Simulation summary

KSbSeS (P-1, No. 2) by r2SCAN+rVV10 -> isochoric specific heat at 298 K 0.350 J/(g K)
MgPt(BO3)2 (R-3) by r²SCAN -> isochoric specific heat at 298 K 0.440 J/(g K)
Y3O3Se (R-3, No. 148) by r²SCAN -> isochoric specific heat at 298 K 0.377 J/(g K)
KAuO2 (potassium gold oxide) (Pmmm, No. 47) by r²SCAN -> isochoric specific heat at 298 K 0.305 J/(g K)
NaFeGe2O6 (C2/c, No. 15) by r2SCAN+U -> isochoric specific heat at 298 K 0.579 J/(g K)
Mg14ZnNiO16 (magnesium zinc nickel oxide) (Pmmm, No. 47) by r2SCAN+U -> isochoric specific heat at 298 K 0.826 J/(g K)
Gd2OSe2 (Pnma, No. 62) by r²SCAN -> isochoric specific heat at 298 K 0.236 J/(g K)
NbNiGa intermetallic (F-43m, No. 216) by r²SCAN -> isochoric specific heat at 298 K 0.310 J/(g K)